Calculated properties

HgCuAgI4 [P222, orthorhombic] by PET-MAD-S 1.6 (machine-learned potential) (remark: without LO-TO splitting) => highest optical phonon frequency at Γ 140 cm⁻¹